DFT results

Calculations on the (11-20) surface of BiGaTeO6 in P312 (5.2 Å film) with HSEsol+SOC yield an ionization potential (IP) of 8.21 eV.
Calculations on a 2D sheet of monoclinic ZrSn₂SSe₅ in Cm (2-layer) with HSE06+D3 (remark: doubtful) yield an ionization potential (IP) of 6.53 eV.
Calculations on the (100) surface of Pb2SeTe in I41/amd (9.4 Å film) with r2SCAN meta-GGA yield an ionization potential (IP) of 4.55 eV.
Calculations on a 2D sheet of monoclinic ZnMoO₄ in C2/c (2-layer) with HISS yield an ionization potential (IP) of 9.51 eV.
Calculations on a (100) slab of orthorhombic Hg₃Zn₂Te₅ in Imm2 (8.9-Å-thick slab) with MS-B86bl yield an ionization potential (IP) of 4.96 eV.
With MS0, we obtain for a (112̄0) slab of rhombohedral PbSnPo₂ in R3̄m (4.6-Å-thick slab) an ionization potential (IP) of 4.34 eV.
With DFT-LDA, we obtain for a (100) slab of tetragonal Al₅P₂Sb₃ in I4̄m2 (4.2-Å-thick slab) an ionization potential (IP) of 5.18 eV.
With r2SCAN meta-GGA, we obtain for a (010) slab of monoclinic GaAl₄PAs₄ in Cm (8.0-Å-thick slab) an ionization potential (IP) of 5.64 eV.
With r2SCAN meta-GGA, we obtain for the (110) surface of TaO2 in I41/a (6.8 Å film) an ionization potential (IP) of 4.37 eV.
Calculations on a neutral S-on-Se antisite in a sheet of SnSSe (24-atom cell) with DFT (PBEsol) yield an ionization potential (IP) of 6.37 eV.
With r2SCAN meta-GGA, we obtain for a sheet of MgPSe3 an ionization potential (IP) of 6.27 eV.
Calculations on a (010) slab of monoclinic AgBi₂O₃F in P2₁/m (3.5-Å-thick slab) with DFT (PBEsol) yield an ionization potential (IP) of 4.97 eV.